DFT results

Formula  Case  Functional  Result
O-deficient, Ca-doped monoclinic Hf₀.₅Zr₀.₅O₂ (P21/c), 3.12% of cation sites holding Ca and 1.56% of O sites empty for charge neutrality  clamped to the polar phase's (001) plane at +1% biaxial strain, in its own lowest orientation, one quasi-random Zr16Hf15CaO63 cell  r2SCAN+rVV10  average AIM (Bader) charge of Ca 1.57 e; average AIM (Bader) charge of Hf 2.72 e; average AIM (Bader) charge of Zr 2.68 e; average AIM (Bader) charge of O -1.35 e
Ca-doped antipolar orthorhombic Pbca HfO₂ with 3.12% Ca on the cation sites and 1.56% charge-compensating O vacancies on the O sites  clamped to the polar phase's (111) plane at -3% biaxial strain, in its own lowest orientation, one quasi-random Hf31CaO63 cell  r2SCAN+rVV10  average AIM (Bader) charge of Ca 1.57 e; average AIM (Bader) charge of Hf 2.72 e; average AIM (Bader) charge of O -1.36 e